Computed values

We ran r²SCAN on a (01-12)-oriented surface of InMo6Se8 Chevrel phase and found that its work function Φ is 5.26 eV.